Computed values

| crystal | symmetry | system | theory | unpaired electron count at charge +1 | unpaired electron count at charge 0 | unpaired electron count at charge -1 |
|---|---|---|---|---|---|---|
| Zn2SnO4 | P4122 | Li on Zn's site, site 4a at 0 0.22 0 | r2SCAN with HSE06 band edges | 0.00 | 1 | 0.00 |